DFT results

| crystal | symmetry | system | functional | remark | result |
|---|---|---|---|---|---|
| K₂ZnP₂O₇ | P4₂/mnm | - | r²SCAN | - | shear modulus 28.6 GPa; Young's modulus 72.5 GPa |
| Ce2ZrO6 | C2/c | - | r²SCAN | - | magnetic moment 0.00 μB/atom |
| Ta₄Ir₅Ga(001) | C2/m | sites: 1 | RPA, on RPBE's structures | - | adsorption energy of H in the RPA -0.57 eV |
| Au₂Ge₅ | Pmma | - | r²SCAN | - | formation energy 0.07 eV/atom |
| Ta₈W₁₁SnBi | P4mm | - | r²SCAN | - | mean surface energy of the equilibrium shape 0.66 J/m²; share of the equilibrium shape on its main form of face 83 %; flatness of the equilibrium shape 9.46; elongation of the equilibrium shape 1; sphericity of the equilibrium shape 0.45 |
| Er4Co2NiSi3I | P-6m2 | - | r²SCAN | 4f moments left out; the magnetic order is undecided | largest atomic moment 0.77 μB; magnetisation 0.00 T; size of the spin polarisation at Fermi level 0.00 %; lead of parallel spins over the best other order -2 meV per magnetic atom |
| BiGaWO6 | P31c | N on O's site | the study of a defect (r²SCAN, against HSE06's band edges) | - | defect's formation energy in mid-gap, under the growth that favours it 2.44 eV |
| CuMg2AlS4 | Pmn21 | - | r²SCAN | - | shear modulus 26 GPa; Young's modulus 69 GPa |
| HfTaO3N | P21/c | - | r²SCAN | - | magnetic moment 0.00 μB/atom |
| TiCo2Cu | Fm-3m | - | r²SCAN | - | volume 12.1 Å³/atom |
| PbICl | P4/nmm | - | r²SCAN+rVV10 | - | formation energy -1.09 eV/atom |
| Na₂PtCuSn₂ | P3m1 | - | r²SCAN | - | shear modulus 26 GPa; Young's modulus 65 GPa |
| Th5Si3 | P63/mcm | - | r²SCAN | - | volume 27.1 Å³/atom |
| BaHgS2 | Pmc21 | - | HSE06 | - | calculated least direct gap 2.03 eV |
| Mn4Al3 | C2/m | - | r²SCAN | - | shear modulus 56 GPa; Young's modulus 135 GPa |
| CaPd₃ | P6₃/mmc | - | r²SCAN | - | volume 17.2 Å³/atom |